[PBEsol] single Ir adatom at an A-type step on Ir(111) with Sb in every other edge site (remark: the same calculation in r2SCAN+rVV10 missed its lab check on metal adatoms; the adatom is metastable, as it's lower once it enters or rearranges the surface; the added element's arrangement is assumed): atomic adsorption energy at the ascending step edge, relative to the free atom (negative if bound) = -7.345 eV
[RPBE] a single Ti adatom at a close-packed step of Cu(100) (remark: the same calculation in r2SCAN+rVV10 missed its lab check on metal adatoms): atomic adsorption energy at the ascending step edge, relative to the free atom (negative if bound) = -3.686 eV